Simulation summary

a-SiO2 (4.1 OH/nm²), reaction [C6H5O]* + HfCl4 → Cl* + [C6H5O]HfCl3 at a full inhibitor layer of phenol (bound by phenol + OH* → C6H5O* + H2O; 4.1 per nm²), less one molecule per cell,, cell footprint 1.45 nm²
functional: HSE06-D3(BJ)//r²SCAN+rVV10
remark: not checked against measurements; an unconfirmed saddle; one patch of a glass that a learned potential made; the slab has a lower form
ΔETS (vs. separated reactants): 0.73 eV
Ea from the adsorbed state: 1.45 eV

a-HfO2 (6.7 OH/nm²), reaction O-H* + Y(MeCp)3 → O-Y(MeCp)2* + MeCpH (Y(MeCp)3 = tris(methylcyclopentadienyl)yttrium) at a full inhibitor layer of butanethiol (bound by BuSH + OH* → C4H9S* + H2O; 3.3 per nm²), cell footprint 1.19 nm²
functional: r²SCAN+rVV10
remark: not checked against measurements; a spectator ligand has slipped on or left its metal; a surface atom is drawn up, over an unknown barrier; an unconfirmed saddle; one patch of a glass that a learned potential made
ΔETS (vs. separated reactants): 1.29 eV
increase in TS energy caused by the inhibitor, relative to the uninhibited surface, each at its best site: 2.28 eV

bare Ru(0001), reaction Ru(tmm)(CO)3 → Ru(tmm)(CO)2* + CO* (Ru(tmm)(CO)3 = tricarbonyl(trimethylenemethane)ruthenium) at a full inhibitor layer of dichlorodimethylsilane (bound by SiMe2Cl2 → SiC2H5Cl2* + ½ H2; 2.5 per nm²), less one molecule per cell,, 1.57 nm² cell
functional: rev-vdW-DF2//r²SCAN+rVV10
remark: not checked against measurements; the inhibitors move aside, over an unknown barrier
ΔETS (vs. separated reactants): -3.43 eV
increase in TS energy caused by the inhibitor, relative to the uninhibited surface, each at its best site: -0.09 eV
energy of the adsorbed products relative to the separated reactants: -3.52 eV

bare W(110), reaction MoCp2H2 → MoH(C5H5)2* + H* (MoCp2H2 = bis(cyclopentadienyl)dihydridomolybdenum) at a full inhibitor layer of butanethiol (bound by BuSH → C4H9S* + ½ H2; 6.1 per nm²), less one molecule per cell,, 1.48 nm² cell
functional: optB88-vdW//r²SCAN+rVV10
remark: not checked against measurements; from a constrained structure, not a true saddle; other bonds change too; the inhibitors move aside, over an unknown barrier; the reference layer relaxed to a lower form; the top may be a constrained point on the way into the layer
ΔETS (vs. separated reactants): 1.26 eV
increase in TS energy caused by the inhibitor, relative to the uninhibited surface, each at its best site: 5.52 eV

clean (100) surface of TiN, reaction Ru(EtCp)(NC4H4) → Ru(NC4H4)* + EtCp* (Ru(EtCp)(NC4H4) = (ethylcyclopentadienyl)(pyrrolyl)ruthenium), cell footprint 1.16 nm²
functional: optB88-vdW//r²SCAN+rVV10
remark: r2SCAN+rVV10 missed its lab check on barriers; crowded by its periodic images
ΔETS (vs. separated reactants): -0.10 eV
highest energy barrier from a minimum lying on the path itself: 2.50 eV

bare copper(111), reaction [C3H3N2]* + Ru(tmm)(CO)3 → [C3H3N2]Ru(tmm)(CO)2* + CO (Ru(tmm)(CO)3 = tricarbonyl(trimethylenemethane)ruthenium) at a full inhibitor layer of imidazole (bound by imidazole → C3H3N2* + ½ H2; 6.1 per nm²), cell footprint 1.48 nm²
functional: optB88-vdW//r²SCAN+rVV10
remark: not checked against measurements; from a constrained structure, not a true saddle
ΔETS (vs. separated reactants): 2.38 eV
Ea from the adsorbed state: 2.94 eV